DFT results

At the LDA level, YIr3AlB [P63/mmc, hexagonal] (remark: doubtful: it includes the strain energy of another functional's geometry) shows a mixing energy relative to YIr3B2 and YIr3Al2 in the P6/mmm structure of 198.6 meV/atom.

At the PBEsol level, the Ca3InN3(0001) surface [P63/m, hexagonal] (10.0 Å thick film) shows a valence band maximum below the vacuum level of 4.06 eV.

According to PBEsol, MgCuSTe [Cc] has a ΔEf of -0.53 eV atom⁻¹.

At the BLYP level, the W2RuIr4Cu(11-20) surface [P3m1, trigonal] (4.1 Å thick film) shows an electron work function of 3.97 eV.

According to r²SCAN, a neutral phosphorus antisite on the gallium site (P_Ga) (site 6 of 8) in ordered GaP0.25As0.75 [P3m1, trigonal] (supercell size: 48 atoms) has a net spin magnetisation per cell of 0.000 Bohr magnetons and a largest local magnetic moment (spin contribution) of 0.000 Bohr magnetons.

According to r²SCAN, Hf2Zr5TaN8 [P1, triclinic] has an a-axis length of 3.148 Å, a lattice constant b of 6.309 Å and a cell parameter along the c axis of 9.972 Å.

At the r2SCAN+D3(BJ)-ATM level, a neutral titanium antisite on the palladium site (Ti_Pd) in Ti2Pd2InSb [Fdd2, orthorhombic] (24-site supercell, all Δμ = 0 relative to the elemental phases) (remark: doubtful: it includes the strain energy of another functional's geometry) shows a formation energy E_f of 2.87 eV.

According to PET-OMat-S (machine-learned potential), the RbCl3(1 0 0) surface [P-1, triclinic] (5.5 Å thick film) has a surface energy γ of 0.05 J m-2.

According to OFR2, a phosphorus atom occupying a tellurium lattice site (P_Te) (4-fold site) in Rh3Te8 [R-3, rhombohedral] (sublattice concentration 1/24) has a DOS near EF (about ±0.4 eV) of 0.294 states/eV per atom.

At the HSE06 level, a tellurium atom occupying an arsenic lattice site (Te_As) in CdSnGePAs [P1, triclinic] (sublattice concentration 1/7) shows a DOS near EF (about ±0.4 eV) of 0.114 states/eV per atom.

According to r2SCAN+D3(BJ), a thallium atom occupying a silicon lattice site (Tl_Si) in a sheet of ScSiSe3 (sublattice concentration 1/8) has an electron affinity (EA) of 5.33 eV.

According to vdW-DF2, the Sc6Ag5Sn(0 0 1) surface [Immm, orthorhombic] (21.7 Å thick film) has a DOS near EF (about ±0.2 eV) of 1.152 states/eV per atom.

At the r²SCAN level, a hydrogen atom occupying an oxygen lattice site (H_O) in paratellurite (tellurium dioxide) (sublattice concentration 1/16) shows an a-axis length of 4.854 Å, a cell parameter along the c axis of 7.736 Å, a doped-site bond distance d_avg, averaged over the 2 nearest neighbours of 2.048 Å and a ΔV/V (per-atom volumes) of 0.691 %.

According to PBEsol, a neutral cobalt antisite on the germanium site (Co_Ge) in spinel cobalt orthogermanate (supercell size: 28 atoms) has a DOS near EF (about ±0.4 eV) of 0.753 states/eV per atom, a spin polarization near the Fermi level of -71.93 %, a net spin magnetisation per cell of 28.54 Bohr magnetons and a largest local magnetic moment (spin contribution) of 2.505 Bohr magnetons.

According to PBEsol, LaYAl2 [P4/mmm, tetragonal] has a ΔEf of -0.39 eV atom⁻¹.

At the r²SCAN level, the Pd3Sn(1 0 0) surface [I4/mmm, tetragonal] (8.1 Å thick film) shows an average nearest-neighbor distance ⟨dNN⟩ of 2.739 Å, an extent of the slab's atomic coordinates along the surface normal of 6.098 Å and a shortest nearest-neighbor distance of 2.717 Å.

According to r²SCAN, the (10-10) surface of Ba2CuZn [P63/mmc] (3.9 Å film) (remark: doubtful: the k-mesh, or the interpolation on it, may be too coarse) has a DOS near EF (about ±0.2 eV) of 1.164 states/eV per atom.

At the r²SCAN level, the Fe2Pt2Pd5(0 1 0) surface [C2/m, monoclinic] (3.8 Å thick film) shows a DOS near EF (about ±0.2 eV) of 0.671 states/eV per atom and a spin polarization near the Fermi level of -26.71 %.

According to r2SCAN+D3(BJ), a nitrogen atom occupying a sulfur lattice site (N_S) (site 1 of 4) in 6R-tantalum(IV) sulfide (sublattice concentration 1/16) (remark: doubtful: the cells may differ in a second way, such as a distortion that only some of them made, so their differences needn't come from the stated change) has a DOS near EF (about ±0.4 eV) of 0.444 states/eV per atom.

According to r²SCAN, Zr10Ga2CdIn3 [Fmm2, orthorhombic] has a ΔEf of -0.40 eV atom⁻¹.

According to r²SCAN, the RbSrCl2Br(1 0 1) surface [P4/mbm, tetragonal] (9.4 Å thick film) has an electron affinity (EA) of 1.92 eV.

At the r²SCAN level, a tin atom occupying an yttrium lattice site (Sn_Y) (site 1 of 2) in cubic yttrium(III) oxide (sublattice concentration 1/16) shows an a-axis length of 10.61 Å, a doped-site bond distance d_avg, averaged over the 6 nearest neighbours of 2.269 Å and a ΔV/V (per-atom volumes) of -0.139 %.

At the LDA level, Ti3MoRh2 [P4/mmm] shows a DOS near EF (about ±0.2 eV) of 0.714 states/eV per atom.

At the HSEsol+SOC level, the CsPbTlBr6(11-20) surface [P312, trigonal] (7.5 Å thick film) shows a computed VBM–CBM gap of 2.78 eV.

According to HISS, the BaAlSnH(11-20) surface [P3m1, trigonal] (6.9 Å thick film) has a valence band maximum below the vacuum level of 4.14 eV.

According to PBEsol, a molybdenum atom occupying a tantalum lattice site (Mo_Ta) in NaBi2TaO6 [R3, rhombohedral] (sublattice concentration 1/4) has an energy of substitution of 3.74 eV.

According to LDA, a tin atom occupying a hafnium lattice site (Sn_Hf) in HfTa2N [P4/nmm, tetragonal] (sublattice concentration 1/8) has a DOS near EF (about ±0.4 eV) of 0.699 states/eV per atom.

At the rev-vdW-DF2 level, a neutral missing lanthanum atom (V_La) in La2Ni2Ga [Cmmm, orthorhombic] (supercell size: 30 atoms) shows a DOS near EF (about ±0.4 eV) of 0.772 states/eV per atom.

At the HSE06 level, a neutral missing lithium atom (Va_Li) (next to 4 Li, 4 N and 2 V) in α-lithium nitridovanadate (supercell size: 48 atoms) (remark: doubtful: a missing or small moment may come from starting with too little spin, or none) shows a computed width of the largest electronic gap close to EF of 3.502 eV and a computed energy gap between occupied and unoccupied states of 0.000 eV.

At the r²SCAN level, C substituting for Ge in GeSi4 [I-4m2] (1 in 10) shows an a-axis length of 3.843 Å, a cell parameter along the c axis of 27.16 Å, a doped-site bond distance d_avg, averaged over the 4 nearest neighbours of 2.002 Å and a ΔV/V (per-atom volumes) of -2.710 %.

At the PBEsol+DMFT level, a neutral missing boron atom (V_B) in Ta2FeB2 [P4/mbm, tetragonal] (supercell size: 30 atoms) shows a highest long-lived on-site d-electron moment in the paramagnetic (PM) phase of 1.271 Bohr magnetons and a maximum instantaneous local moment of a d shell of 2.023 Bohr magnetons.

According to HISS, SrAg2Te2 [C2/c, monoclinic] has an electron effective mass of 0.37 m_0.